crystal; symmetry; system; functional; remark; result
HfZrSe2Te2; -; two-dimensional (2D) nanosheet; PBEsol; -; work function 5.0 eV
α-MgCl2; R-3m; two-dimensional (2D) nanosheet, N = 4 layers; PBE+D3(BJ); -; IP 8.1 eV
cubic Cs2YAgF6; Fm-3m; -; HSE06+D3(BJ); -; calculated Eg^dir 5.575 eV
Ta2Mo2S5Te3; Cm; P substituting for S (site 3 of 5), 1 in 10; vdW-DF-C09; -; electronic density of states near the Fermi level (within about 0.4 eV) 0.511 states/eV per atom
Sn2PtS3Se3; Cm; sheet, 2 layers; rVV10; doubtful; EA 5.2 eV
(0 1 0)-oriented orthorhombic AuCuSn8 surface; C222; 18.3-Å-thick slab; r2SCAN; doubtful; electronic density of states near the Fermi level (within about 0.2 eV) 0.470 states/eV per atom
orthorhombic ordered Ge0.25Si0.75O2; Cmmm; neutral lithium interstitial, 24-atom supercell; PBE; -; "calculated widest gap in the density of states around EF 3.970 eV; calculated highest occupied to lowest unoccupied eigenvalue gap 0.000 eV"
rhombohedral Y3InN4; R-3m; tin replacing yttrium (site 1 of 2), sublattice concentration 1/12; r2SCAN; -; "lattice constant a 3.423 Å; lattice parameter c 33.07 Å; average distance from the dopant site to its 6 nearest neighbors 2.339 Å; ΔV_atom/V_atom -1.059 %"
tetragonal Ba2TiTaO6; P4/mmm; neutral oxygen interstitial, relative to the pure elements, supercell of 30 atoms; PBEsol; -; E_f -0.8 eV
trigonal Mo7RuN8; P-3m1; niobium replacing molybdenum (site 3 of 4), with 14.3% niobium; PBE+D2; -; electronic density of states near the Fermi level (within about 0.4 eV) 0.472 states/eV per atom
CdZnSe2; R3m; -; PBEsol; -; average volume per atom 25 Å3/atom
monoclinic WGeSi; C2/m; -; PBE; -; ΔHf -0.1 eV per atom